the gas-phase DEA channel W(CO)5(PH3) + e⁻ → W(CO)4(PH3)⁻ + CO was studied in PBE0-D3(BJ)//ωB97X-D3(BJ) (remark: not checked against measurements), where its thermochemical threshold energy at 0 K equals 0.26 eV.